First-principles data

Task: estimate the HSE06+D3 result for a nanosheet of InGa<sub>5</sub>Se<sub>5</sub>S (space group No. 8) (layer count 2).
Answer: average distance from each atom to its closest neighbor 2.439 Å, out-of-plane distance between the outermost atoms 13.20 Å and avg. interlayer spacing 8.235 Å

Q: What does HSE06 give for a (10-10)-cut slab of MgIr<sub>2</sub>Sn<sub>2</sub> (thickness t ≈ 12 Å (ordered-cell indices), Ru substitution at the outermost Ir sites)?
A: The WF is 4.35 eV.